Formula & Space group & System & Functional & Remark & Result \\
\hline
HfTiGe$_2$O$_8$ & Immm, no. 71 & - & HSEsol & doubtful: it includes the strain energy of another functional's geometry & formation energy referenced to the Cmmm phases of TiGeO$_4$ and HfGeO$_4$ 7.050 meV per atom \\
Nb$_2$WTa$_2$ & Fmm2, no. 42 & - & PET-OMat-S (machine-learned potential) & - & atomic volume 18 Å^3/atom \\
LiMgH3 & R3c & (11-20) surface, 9.9 Å film & r2SCAN & - & electron affinity (EA) 2.2 eV \\
anti-ThCr2Si2-type La$_2$BiO$_2$ (101) surface & - & 7.7 Å film & PBEsol & - & mean distance to the closest neighbouring atom 2.463 Å; distance between the top and bottom atomic planes of the slab 6.066 Å; shortest interatomic contact 2.221 Å \\
MgZnSSe & P3m1 & (11-20) surface, 8.1 Å film & r2SCAN & - & surface formation energy 0.4 J m-2 \\
FeB-type HfSi & Pnma & (100) surface, 10.2 Å film & rVV10 & - & computed band-gap energy 0.0 eV \\
α-tin selenide & - & 2D slab, 1 layer & rev-vdW-DF2 & - & cleaving energy 0.5 J m-2 \\
NbHfTe$_4$ & P$\bar{6}$m2, no. 187 & neutral Cu interstitial defect (Cu$_\text{i}$), 24-atom cell, from the pure elements & rev-vdW-DF2 & - & E$_f$ 0.0 eV \\
Zr$_2$CSn MAX phase & - & Ge-on-Sn substitution (Ge$_\text{Sn}$), 25% Ge & PBEsol & - & DOS near E$_F$ (about ±0.4 eV) 0.377 states/eV per atom \\
AlGaN2 & P-4m2 & (100) surface, 11.0 Å film & PBEsol & - & ionization energy 5.7 eV \\
SnGe$_2$ & P3m1, no. 156 & - & PET-OMat-S (machine-learned potential) & - & atomic volume 28 Å^3/atom \\
WMo (010) surface & Cmmm, no. 65 & 11.2 Å film & PW91 & doubtful & DOS near E$_F$ (about ±0.2 eV) 0.758 states/eV per atom \\
B11 TiCu (101) surface & - & 16.6 Å film & PBE & - & electron work function 4.3 eV \\
Cu2WS2Se2 & Cmm2 & - & PET-MAD-S 1.6+D3(BJ) (machine-learned potential) & - & ΔE$_f$ -0.5 eV per atom \\
FeNiB2 & Pmn21 & (100) surface, 4.6 Å film & PBEsol & doubtful & surface formation energy 3.4 J m-2 \\
GaAl3S6 & Cm & (010) surface, 7.2 Å film & PBEsol & - & computed band-gap energy 1.5 eV \\